AuCu2Pd in #59
functional: DFT (r2SCAN)
mean net atomic charge of Pd from Bader analysis: -0.20 e
mean net atomic charge of Cu from Bader analysis: 0.31 e
mean net atomic charge of Au from Bader analysis: -0.42 e